Calculated properties

compound	symmetry	case	method	remark	result
ordered Mg0.125Zn0.875Se	F-43m, cubic	Pd_Mg, atomically ordered alloy	r2SCAN with HSE06 band edges	-	highest stable charge 1 e; lowest stable charge -1 e
exchange reaction MoCl4(g) + Al(C2H5)3(g) → Mo(C2H5)Cl3(g) + Al(C2H5)2Cl(g)	-	-	PW6B95-D3(BJ)//ωB97X-D3(BJ) (ωB97X-V for some structures)	not checked against measurements; a far lower saddle may exist	transition-state enthalpy at 298 K (relative to the separated reactants, triplet path, step 2 of 2) -114.2 kJ/mol
wurtzite GaN	P63mc	Cd on Ga's site next to Sc on Ga's site, charge 0, spin 1/2, about Cs symmetry, nucleus: Cd with 4 N at 2.14 to 2.28 Å, part of the defect, 2.28 Å from the atom with the most spin	r2SCAN on HSE06 geometries	-	net spin on the atom (in its Voronoi cell) 0.036 electrons
H adatom on H-precovered (6.1 per nm²), Si-terminated CoSi2(111)	-	A = 1.49 nm²	RPBE//rev-vdW-DF2	the same calculation in rev-vdW-DF2 missed its lab check on clean surfaces	formation energy (against H2(g)) -0.17 eV
amorphous HfO2 with 6.7 OH per nm²	-	N atom (bonded to 2 C and Si, and to Hf of the surface) of intact adsorbed SiH3(NEt2), coverage 0.84 per nm²	r2SCAN+rVV10	one small patch, and a learned potential made the glass	bond length N-C 1.49 Å; bond length N-Si 1.78 Å; bond length N-Hf (to the surface) 2.68 Å; height above the adsorbate-free surface's top heavy atom -0.8 Å
4H-SiC(11-20), clean before adsorbing 18.6 F nm⁻²	-	cell area 1.07 nm²	RPBE//r2SCAN+rVV10	a rebuilt layer, which a real surface needn't reach; r2SCAN+rVV10 missed its lab check on level shifts	shift of the vacuum level from the unmodified surface (against the potential deep in the slab) 1.54 eV
AlN (aluminum nitride)	-	N_i-Zr_Al complex, charge 0, atom: Al with 5 N at 1.90 to 1.93 Å, 1.9 Å from the defect	r2SCAN ΔSCF	such values missed their lab check, which had only other elements	core-level Al 2p binding-energy shift (relative to the perfect crystal) -0.18 eV; initial-state part of the Al 2p shift (relative to the perfect crystal) -0.13 eV; final-state (screening) part of the Al 2p shift (relative to the perfect crystal) -0.05 eV
the reaction CO2* → CO* + O* on Si-terminated HfSi(210) (axes b < c < a)	-	-	rev-vdW-DF2	-	C-O distance in the transition state (breaking bond) 1.74 Å; magnitude of the transition state's imaginary frequency (rigid slab) 419 cm-1; net Bader charge on the adsorbate in the transition state -1.52 e; zero-point correction to the forward barrier -0.08 eV